{"formula": "TiAs2", "sg": "Pnnm", "case": "r2SCAN structure, axes c < a < b", "xc": "DFT-r2SCAN", "ballistic conductance per unit area across the (111) plane [×10¹⁵ S/m²]": 0.121}
{"formula": "CuMg₄La", "sg": "P6̄2m", "case": "crystal structure from r2SCAN", "xc": "LAK", "ballistic conductance per unit area across the (0001) plane [×10¹⁵ S/m²]": 0.586, "ballistic conductance per unit area across the (101̄0) plane [×10¹⁵ S/m²]": 0.253, "ballistic conductance per unit area across the (112̄0) plane [×10¹⁵ S/m²]": 0.256, "ballistic conductance per unit area across the (101̄1) plane [×10¹⁵ S/m²]": 0.547}
{"formula": "CaMgPd", "sg": "Pnma", "case": "r2SCAN structure, axes b < a < c", "xc": "DFT-HSE06", "ballistic conductance per unit area across the (001) plane [×10¹⁵ S/m²]": 0.429, "ballistic conductance per unit area across the (100) plane [×10¹⁵ S/m²]": 0.461, "ballistic conductance per unit area across the (010) plane [×10¹⁵ S/m²]": 0.476, "ballistic conductance per unit area across the (110) plane [×10¹⁵ S/m²]": 0.511, "ballistic conductance per unit area across the (101) plane [×10¹⁵ S/m²]": 0.448, "ballistic conductance per unit area across the (011) plane [×10¹⁵ S/m²]": 0.485}
{"formula": "Li2AgSn", "sg": "F-43m", "case": "r2SCAN structure", "xc": "DFT-r2SCAN", "ballistic conductance per unit area across the (001) plane [×10¹⁵ S/m²]": 0.613, "ballistic conductance per unit area across the (110) plane [×10¹⁵ S/m²]": 0.611, "ballistic conductance per unit area across the (111) plane [×10¹⁵ S/m²]": 0.625}
{"formula": "CsCl-type AlSc", "xc": "DFT-r2SCAN", "remark": "not checked against measurements", "ballistic conductance per unit area across the (001) plane [×10¹⁵ S/m²]": 0.377, "ballistic conductance per unit area across the (110) plane [×10¹⁵ S/m²]": 0.385, "ballistic conductance per unit area across the (111) plane [×10¹⁵ S/m²]": 0.378, "mean ballistic G/A, averaged over all planes [×10¹⁵ S/m²]": 0.381}
{"formula": "A15 Mo3Os", "sg": "Pm-3n", "case": "r2SCAN structure", "xc": "LAK", "ballistic conductance per unit area across the (001) plane [×10¹⁵ S/m²]": 0.844, "ballistic conductance per unit area across the (110) plane [×10¹⁵ S/m²]": 0.885, "ballistic conductance per unit area across the (111) plane [×10¹⁵ S/m²]": 0.911}
{"formula": "PdSr₂", "sg": "Pnma", "case": "structure optimized with r2SCAN, axes chosen so that c > a > b", "xc": "DFT-r2SCAN", "ballistic conductance per unit area across the (001) plane [×10¹⁵ S/m²]": 0.189, "ballistic conductance per unit area across the (100) plane [×10¹⁵ S/m²]": 0.172, "ballistic conductance per unit area across the (010) plane [×10¹⁵ S/m²]": 0.154, "ballistic conductance per unit area across the (110) plane [×10¹⁵ S/m²]": 0.164, "ballistic conductance per unit area across the (101) plane [×10¹⁵ S/m²]": 0.181, "ballistic conductance per unit area across the (011) plane [×10¹⁵ S/m²]": 0.168}
{"formula": "palladium hydride", "sg": "Fm3̄m", "case": "crystal structure from r2SCAN", "xc": "LAK", "remark": "the lattice has imaginary phonons at 295 K in one or more functionals", "ballistic conductance per unit area across the (001) plane [×10¹⁵ S/m²]": 0.830, "ballistic conductance per unit area across the (110) plane [×10¹⁵ S/m²]": 0.839, "ballistic conductance per unit area across the (111) plane [×10¹⁵ S/m²]": 0.824}
{"formula": "AuCu3-type Sn₃Y", "sg": "Pm3̄m", "xc": "TASK", "remark": "not checked against measurements", "ballistic conductance per unit area across the (001) plane [×10¹⁵ S/m²]": 0.849, "ballistic conductance per unit area across the (110) plane [×10¹⁵ S/m²]": 0.818, "ballistic conductance per unit area across the (111) plane [×10¹⁵ S/m²]": 0.811, "mean ballistic G/A, averaged over all planes [×10¹⁵ S/m²]": 0.830}
{"formula": "PtBaSi₃", "sg": "I4mm", "case": "crystal structure from r2SCAN", "xc": "DFT-HSE06", "ballistic conductance per unit area across the (001) plane [×10¹⁵ S/m²]": 0.339, "ballistic conductance per unit area across the (100) plane [×10¹⁵ S/m²]": 0.486, "ballistic conductance per unit area across the (110) plane [×10¹⁵ S/m²]": 0.485, "ballistic conductance per unit area across the (101) plane [×10¹⁵ S/m²]": 0.473, "ballistic conductance per unit area across the (111) plane [×10¹⁵ S/m²]": 0.476}
{"formula": "Ti5Al2C3", "sg": "R-3m", "case": "r2SCAN structure", "xc": "DFT-PBEsol", "ballistic conductance per unit area across the (0001) plane [×10¹⁵ S/m²]": 0.146, "ballistic conductance per unit area across the (101̄0) plane [×10¹⁵ S/m²]": 0.486, "ballistic conductance per unit area across the (112̄0) plane [×10¹⁵ S/m²]": 0.465, "ballistic conductance per unit area across the (101̄1) plane [×10¹⁵ S/m²]": 0.485}
{"formula": "Pd₂LaGe₂", "sg": "I4/mmm", "case": "crystal structure from r2SCAN", "xc": "DFT-r2SCAN", "ballistic conductance per unit area across the (001) plane [×10¹⁵ S/m²]": 0.727, "ballistic conductance per unit area across the (100) plane [×10¹⁵ S/m²]": 0.519, "ballistic conductance per unit area across the (110) plane [×10¹⁵ S/m²]": 0.517, "ballistic conductance per unit area across the (101) plane [×10¹⁵ S/m²]": 0.578, "ballistic conductance per unit area across the (111) plane [×10¹⁵ S/m²]": 0.546}
{"formula": "Pt₃Nb₅O", "sg": "P6₃/mcm", "case": "crystal structure from r2SCAN", "xc": "r²SCAN+SOC", "ballistic conductance per unit area across the (0001) plane [×10¹⁵ S/m²]": 0.462, "ballistic conductance per unit area across the (101̄0) plane [×10¹⁵ S/m²]": 0.248, "ballistic conductance per unit area across the (112̄0) plane [×10¹⁵ S/m²]": 0.249, "ballistic conductance per unit area across the (101̄1) plane [×10¹⁵ S/m²]": 0.416}
{"formula": "L12 Cu₃Pd", "case": "crystal structure from r2SCAN", "xc": "DFT-HSE06", "ballistic conductance per unit area across the (001) plane [×10¹⁵ S/m²]": 0.822, "ballistic conductance per unit area across the (110) plane [×10¹⁵ S/m²]": 0.885, "ballistic conductance per unit area across the (111) plane [×10¹⁵ S/m²]": 0.884}
{"formula": "OsNbTe₄", "sg": "Pmn2₁", "case": "r2SCAN-optimized geometry with lattice parameters a < b < c", "xc": "DFT-r2SCAN", "remark": "without dispersion, so weakly bound layers or chains may lie too far apart", "ballistic conductance per unit area across the (001) plane [×10¹⁵ S/m²]": 0.0580, "ballistic conductance per unit area across the (100) plane [×10¹⁵ S/m²]": 0.204, "ballistic conductance per unit area across the (010) plane [×10¹⁵ S/m²]": 0.0890, "ballistic conductance per unit area across the (110) plane [×10¹⁵ S/m²]": 0.196, "ballistic conductance per unit area across the (101) plane [×10¹⁵ S/m²]": 0.197, "ballistic conductance per unit area across the (011) plane [×10¹⁵ S/m²]": 0.0819}
{"formula": "Ga", "sg": "Cmcm", "xc": "r²SCAN+SOC", "remark": "not checked against measurements; the lattice has imaginary phonons at 295 K in one or more functionals", "ballistic conductance per unit area across the (111) plane [×10¹⁵ S/m²]": 1.08, "mean ballistic G/A, averaged over all planes [×10¹⁵ S/m²]": 1.05}
{"formula": "CuIrB", "sg": "Fdd2", "case": "structure optimized with r2SCAN, axes chosen so that b > a > c", "xc": "DFT-PBEsol", "ballistic conductance per unit area across the (111) plane [×10¹⁵ S/m²]": 0.215}
{"formula": "TlSc₃C", "sg": "Pm3̄m", "case": "crystal structure from r2SCAN", "xc": "DFT-r2SCAN", "remark": "its Fermi surface is small, so slight doping could change this greatly", "ballistic conductance per unit area across the (001) plane [×10¹⁵ S/m²]": 0.0206, "ballistic conductance per unit area across the (110) plane [×10¹⁵ S/m²]": 0.0185, "ballistic conductance per unit area across the (111) plane [×10¹⁵ S/m²]": 0.0190}
{"formula": "GaLa₃Br₃", "sg": "Pm3̄m", "case": "crystal structure from r2SCAN", "xc": "DFT-r2SCAN", "remark": "without dispersion, so weakly bound layers or chains may lie too far apart", "ballistic conductance per unit area across the (001) plane [×10¹⁵ S/m²]": 0.160, "ballistic conductance per unit area across the (110) plane [×10¹⁵ S/m²]": 0.158, "ballistic conductance per unit area across the (111) plane [×10¹⁵ S/m²]": 0.158}
{"formula": "Zn₂La", "sg": "Imma", "case": "relaxed using the r2SCAN functional, a the shortest axis and b the longest", "xc": "DFT-HSE06", "ballistic conductance per unit area across the (001) plane [×10¹⁵ S/m²]": 0.463, "ballistic conductance per unit area across the (100) plane [×10¹⁵ S/m²]": 0.492, "ballistic conductance per unit area across the (010) plane [×10¹⁵ S/m²]": 0.526, "ballistic conductance per unit area across the (110) plane [×10¹⁵ S/m²]": 0.534, "ballistic conductance per unit area across the (101) plane [×10¹⁵ S/m²]": 0.488, "ballistic conductance per unit area across the (011) plane [×10¹⁵ S/m²]": 0.509}
{"formula": "D022 niobium trialuminide", "case": "TiAl3 prototype, Pearson symbol tI8", "xc": "TASK", "remark": "not checked against measurements", "ballistic conductance per unit area across the (001) plane [×10¹⁵ S/m²]": 0.0932, "ballistic conductance per unit area across the (100) plane [×10¹⁵ S/m²]": 0.0848, "ballistic conductance per unit area across the (110) plane [×10¹⁵ S/m²]": 0.0837, "ballistic conductance per unit area across the (101) plane [×10¹⁵ S/m²]": 0.0910, "ballistic conductance per unit area across the (111) plane [×10¹⁵ S/m²]": 0.0881, "mean ballistic G/A, averaged over all planes [×10¹⁵ S/m²]": 0.0922}
{"formula": "LiCaSi2", "sg": "Pnma", "case": "r2SCAN structure, axes b < a < c", "xc": "DFT-PBEsol", "ballistic conductance per unit area across the (111) plane [×10¹⁵ S/m²]": 0.351}
{"formula": "Ir₅Mg₂SiB₂", "sg": "P4/mbm", "case": "crystal structure from r2SCAN", "xc": "DFT-PBEsol", "ballistic conductance per unit area across the (001) plane [×10¹⁵ S/m²]": 0.369, "ballistic conductance per unit area across the (100) plane [×10¹⁵ S/m²]": 0.227, "ballistic conductance per unit area across the (110) plane [×10¹⁵ S/m²]": 0.219, "ballistic conductance per unit area across the (101) plane [×10¹⁵ S/m²]": 0.360, "ballistic conductance per unit area across the (111) plane [×10¹⁵ S/m²]": 0.353}
{"formula": "Pd₃NaSi₂", "sg": "Imm2", "case": "structure optimized with r2SCAN, axes chosen so that b > a > c", "xc": "DFT-HSE06", "ballistic conductance per unit area across the (111) plane [×10¹⁵ S/m²]": 0.240}